DFT results

When ordered ZnSn0.5Ge0.5N2 (Pc, No. 7) is calculated with r²SCAN+rVV10, the volume is 12.3 Å³/atom.

We ran r²SCAN on Ti3AlSnB3 (P-6m2) and found that its volume is 13.1 Å³/atom.

We ran r²SCAN on Nb14CoAl6C7 (P63/m) and found that its volume is 14.5 Å³/atom.

We ran r²SCAN on HfTiSi3Se (Cmcm, No. 63) and found that its volume is 16.7 Å³/atom.

When Ti8Ir4PtAu3Zn2 (Cmmm, No. 65) is calculated with r²SCAN, the volume is 15.6 Å³/atom.

We ran GGA-PBEsol on MgZn2N2 (P-3m1, No. 164) and found that its volume is 10.8 Å³/atom.

When La9ThAl2N5 (P4/mmm, No. 123) is calculated with GGA-PBEsol, the volume is 23.1 Å³/atom.

We ran r²SCAN on ScZr2C2N (Immm, No. 71) and found that its volume is 12.6 Å³/atom.